Simulation summary

Crystal; Symmetry; Theory; Permittivity at 633 nm (ε1); Permittivity at 633 nm (ε2)
rhombohedral ZnSn₃Sb₄; R3m; r2SCAN+rVV10; 13; 8.5
tetragonal GaAl₈; I4/mmm; r2SCAN; -56; 37
HfAg; P4/nmm; r2SCAN; 6.5; 27
tetragonal Sc₄CuIn₃; P4/mmm; r2SCAN; 2.7; 17
DyCuCd; P-62m; r2SCAN; 0.48; 14
tetragonal BaRhZn₂In; P4/mmm; r2SCAN; 11; 13
MoMnFe2; F-43m; r2SCAN; 0.98; 33
monoclinic Y₂Cu₂Au; C2/m; r2SCAN; -9.8; 12
tetragonal Pd₉CuGa₂; P4/mmm; r2SCAN; -10; 20
tetragonal DyAgSb₂; P4/nmm; r2SCAN; 5.1; 15
Ra; Im-3m; r2SCAN; -5.2; 13
tetragonal Ag₄AuO₄; I4/m; r2SCAN; 7.9; 4.3